Computed values

| crystal | space group | case | method | result |
|---|---|---|---|---|
| CaMn₂Pb₂ | I4/mmm, No. 139 | spins alternating (001) planes | DFT (PBE) | electronic DOS in a window of about ±0.4 eV centered on the Fermi energy 0.749 states/eV per atom; maximum spin magnetic moment on a single atom 3.632 Bohr magnetons; energy difference ΔE with respect to the ferromagnetically initialised state -24.12 meV per Mn atom |
| tetragonal rutile vanadium dioxide | - | no spin | PW91 | electronic DOS in a window of about ±0.4 eV centered on the Fermi energy 0.820 states/eV per atom; energy relative to the ferromagnetically initialized configuration 91.87 meV per V atom |
| B₃Al₃PSb₅ | P3m1, No. 156 | - | PW91 | electronic DOS in a window of about ±0.4 eV centered on the Fermi energy 0.101 states/eV per atom |
| Ta2NbCN2 | Imm2 | -1% biaxial strain in the (001) plane | DFT (PBE) | electronic DOS in a window of about ±0.4 eV centered on the Fermi energy 0.237 states/eV per atom; energy difference ΔE with respect to the unstrained lattice 4.446 meV atom⁻¹; mean in-plane stress (negative in compression) -5.994 GPa |